Simulation summary

We ran r²SCAN on the (10-10) facet of Cd6S3TeSe2 in P31m (13.0 Å film) and found that its conduction band minimum below the vacuum level is 4.29 eV. We ran r²SCAN on Ag2Cu3NiSn2 in Amm2 and found that its DOS near EF (about ±0.4 eV) is 0.373 states/eV per atom.